Calculated properties

[PBE+U] tetragonal SrCaTi2O6 in I-42m (remark: doubtful: it includes the strain energy of another functional's geometry): formation energy referenced to the I4/mcm phases of CaTiO3 and SrTiO3 = 6.550 meV/atom